DFT results

cristobalite-like germanium(IV) selenide (110) surface (I-42d, no. 122), film 12.2 angstroms in thickness by LDA => computed smallest direct gap 1.419 eV; vs observed: bulk GeSe2 (P21/c): band gap 2.5 eV (crystalline)
InGaAlP₃ (010) surface (Cm, no. 8), film 4.0 angstroms in thickness by MS2 (remark: doubtful: it includes the strain energy of another functional's geometry) => surface energy 0.69 J/m²
α-ditantalum carbide (10-10) surface, film 10.7 angstroms in thickness by PBEsol => surface energy 3.95 J/m²
Ti₄Ge₂Ni₅Si (C2, no. 5) by BLYP => density of states within about 0.4 eV of the Fermi level 0.811 states/eV per atom
α-titanium(III) bromide, 2D slab, 2 monolayers by PBE+D3(BJ) => cleavage energy 0.27 J/m²
MnP-type molybdenum monoarsenide (100) surface, film 12.1 angstroms in thickness by PBE => surface energy 2.00 J/m²
TiSnO₄ (I-4m2, no. 119) by MACE-MPA-0 (machine-learned potential) => volume 13.0 Å³ per atom
NaGaTe₂ (101) surface (I4/mcm, no. 140), film 7.8 angstroms in thickness by r2SCAN => electron affinity 3.81 eV
germanium(II) sulfide (11-20) surface (R3m, no. 160), film 11.3 angstroms in thickness by HSEsol (remark: doubtful: the cells may differ in a second way, such as a distortion that only some of them made, so their differences needn't come from the stated change) => computed band gap 1.15 eV; vs observed: bulk GeS (orthorhombic): band gap 1.6 eV (indirect)
GaVC₂ (11-20) surface (P3m1, no. 156), film 5.1 angstroms in thickness by PET-OMAD-S (machine-learned potential) => surface energy 1.48 J/m²
Si₂P₂S (010) surface (Cmc2₁, no. 36), film 6.3 angstroms in thickness by SevenNet-0 (machine-learned potential) => surface energy 0.18 J/m²
Ta₃Al₂SiC₅ (P1, no. 1) by RPBE => density of states within about 0.4 eV of the Fermi level 0.339 states/eV per atom
WMoSe4, sheet by HSE06@PBE => computed band gap 2.06 eV
ordered Mg₀.₅Zn₀.₅O (010) surface (Pmc2₁, no. 26), film 16.8 angstroms in thickness by PET-OMat-S+D3(BJ) (machine-learned potential) => surface energy 1.55 J/m²
Au₃Cu (110) surface (P4/mmm, no. 123), film 4.1 angstroms in thickness by PBEsol => surface energy 1.33 J/m²
Co₂AlBi (001) surface (P2₁, no. 4), film 15.0 angstroms in thickness by PBE => work function 4.03 eV
NbMo2WSe8 (Pmm2) by optB88-vdW => density of states within about 0.4 eV of the Fermi level 0.334 states/eV per atom
potassium iodide, (001)-oriented slab, ca. 11 Å thick, outermost potassium exchanged for sodium by HSE06@PBE => computed band gap 4.24 eV
zinc-blende AlAs (F-43m), (110) surface, 8.1 Å film by PBE0@PBE => computed band gap 2.45 eV; vs observed: bulk AlAs (F-43m): band gap 2.2 eV (0 K)
CoPdGeSi (P2₁, no. 4) by PBE (remark: doubtful: it includes the strain energy of another functional's geometry) => formation energy -0.23 eV per atom
YCoO3 (R-3c), (11-20) surface, 8.0 Å film by PET-OMAD-S (machine-learned potential) => surface energy 1.27 J/m²
Ca₁₆SCl₃₁ (R3m, no. 160) by PBE+D3(BJ) => largest spin moment on one atom 0.597 μB
ordered In₀.₅Al₀.₅P₀.₂₅As₀.₇₅ (010) surface (Cm, no. 8), film 8.2 angstroms in thickness by HSE06@PBE => computed smallest direct gap 2.164 eV
Sc3AlN4 (P-43m) by r²SCANh (remark: doubtful: it includes the strain energy of another functional's geometry) => energy of mixing from AlN and ScN in the F-43m structure 80.86 meV/atom
RbAuI₂Br (P-1, no. 2) by PW91 (remark: doubtful: it includes the strain energy of another functional's geometry) => energy of mixing from RbAuI3 and RbAuBr3 in the C2/m structure 2.507 meV/atom
NbOBrI (C2, no. 5) by MACE-MPA-0+D3(BJ) (machine-learned potential) => shear modulus (Hill average) 11.40 GPa, Young's modulus (Hill average) 28.77 GPa, Poisson's ratio (Hill average) 0.262
Mo₂WSe₃Te₃ (Cm, no. 8) by LDA (remark: doubtful: it includes the strain energy of another functional's geometry) => formation energy -0.43 eV per atom
Ti₃Nb₃Al₂C₄ (P-3m1, no. 164) by SevenNet-l3i5 (machine-learned potential) => elastic constant C44 78.63 GPa, Poisson's ratio (Hill average) 0.288
MgZr (11-20) surface (R-3m, no. 166), film 7.6 angstroms in thickness by PBEsol => work function 3.48 eV
Co₂Al₅ (100) surface (C2/m, no. 12), film 4.2 angstroms in thickness by PBE => surface energy 1.73 J/m²
low-cristobalite gallium(III) phosphate (110) surface, film 9.7 angstroms in thickness by LDA => electron affinity 4.41 eV
Hg2SSe (P3m1) by PBEsol (remark: doubtful) => shear modulus (Hill average) 14.04 GPa, Young's modulus (Hill average) 38.81 GPa, elastic constant C11 74.01 GPa, elastic constant C12 48.90 GPa, elastic constant C13 39.61 GPa, elastic constant C33 87.93 GPa